DFT results

[PBEsol] Al4SiC4 (P63mc), +1.5% (0001) biaxial strain, out-of-plane dimension fixed: E_strain = 7.327 meV/atom, avg. in-plane stress (+ = tension) = 6.738 GPa
[PBEsol] Sr2PCl (R-3m): min. optical phonon freq. at Γ (imag. as negative) = 92.39 cm⁻¹, mean electronic dielectric constant ε∞ = 5.587, direction-averaged lattice contribution to the thermal conductivity at 300 K = 2.000 W/(m K), lattice contribution to the thermal conductivity normal to the c axis at 300 K = 2.435 W/(m K), κL,c(300 K) = 1.130 W/(m K), κl,avg (300 K, no isotope scattering) = 2.012 W/(m K)
[PBEsol] HgCdMg2Se4 (Pm): ρ_calc = 5.005 g/cm^3, nearest-neighbor distance averaged over all atoms = 2.591 Å, length of lattice vector a = 7.287 Å, lattice constant b = 4.395 Å, length of lattice vector c = 7.324 Å, β angle of the conventional unit cell = 106.6 deg
[r2SCAN] Ru3Mo3Al2 (R32): phonon-limited in-plane resistivity ρab at 300 K = 50.33 uOhm cm, ρph(300 K) along c = 43.40 uOhm cm, total EPC strength λ = 0.800, electron MFP at 300 K = 2.625 nm
[LDA] gamma AlTi, [001] axis strained uniaxially by -3%: calculated electronic band gap = 0.00 eV; vs experiment: unstrained AlTi (phase not stated): band gap 0 eV (metallic, no gap)
[SevenNet-0 (machine-learned potential)] BaSr2GaO (P4/mmm): bulk modulus K = 42 GPa
[HSE06] GaAgSc (Cmcm): calculated electronic band gap = 0.00 eV
[r2SCAN] VPd2Au (P4/mmm): min. optical phonon freq. at Γ (imag. as negative) = 69.87 cm⁻¹
[HSE06] AgBGeO4 (I-4): calculated minimum direct energy gap = 4.407 eV
[r²SCAN+D3(BJ)] Sr3NF3 (Pm-3m): formation energy per atom = -2.98 eV/atom
[TPSS] TiHf2N2 (R3m), with the lattice vectors of Hf2ZrN2: calculated electronic band gap = 0.00 eV
[HSE06] Pt2RbKCs2C4 (Cm), (010) biaxial strain, ε = -1%: maximum distance from Rb to its first-shell neighbors = 3.943 Å, strain perpendicular to the (010) plane = 0.797 %